Computed values

crystal & case & method & quadrupole coupling eQVzz/h of ⁶⁷Zn [MHz] & net spin on the atom (in its Voronoi cell) [electrons] \\
\hline
zincite (OZn) & fluorine-vacancy pair (FO–VZn), charge +1, spin 1, about Cs symmetry, nucleus: Zn with 4 O at 1.94 to 2.01 Å, 2.01 Å from the atom with the most spin, mean of 2 alike, the lower in isotropic coupling's size of 2 such & PBEsol on HSE06 geometries & 8.43 & 0.019 \\